Calculated properties

At the Tersoff (force field) level, C3Si (space group P-4m2) (+1% biaxial strain in the (001) plane) shows an energy relative to the unstrained cell of 28.55 meV/atom and a mean in-plane stress, positive in tension of 41.62 GPa. At the r2SCAN level, CrZrN2 (space group P-3m1) (at the lattice parameters of ZrMoN2) shows a density of states within about 0.2 eV of the Fermi level of 0.309 states/eV per atom, a mean Fermi velocity of 4.739 10⁵ m/s, a spin polarisation near the Fermi level of 26.28 % and a largest spin moment on one atom of 2.386 μB. According to PBE+D3, silicon carbide (SiC) (space group P6_3/mmc) has a density of states within about 0.2 eV of the Fermi level of 0.117 states/eV per atom and an energy relative to the P63mc structure of 788.5 meV/atom. At the MACE-MPA-0 (machine-learned potential) level, Al2NP (space group P3m1) shows a shear modulus (Hill average) of 54.36 GPa, a Young's modulus (Hill average) of 141.4 GPa, an elastic constant C11 of 175.1 GPa, an elastic constant C12 of 84.07 GPa, an elastic constant C13 of 74.49 GPa and an elastic constant C33 of 255.9 GPa. According to PET-OMat-S (machine-learned potential), ZnCuSe2 (space group R3m) has a volume of 22.1 Å³/atom. According to PET-OMAD-S (machine-learned potential), MgCaTe4 (space group P2_1/c) has a formation energy of -0.77 eV/atom. According to LDA, Au4O3S3 (space group C2) (remark: doubtful: the gap is so narrow that the bands may be inverted) has an electron effective mass of 0.52 m_e. At the vdW-DF-C09 level, Ruddlesden-Popper barium orthoplumbate (space group I4/mmm) (remark: without LO-TO splitting) shows a highest zone-center phonon of 589 cm-1.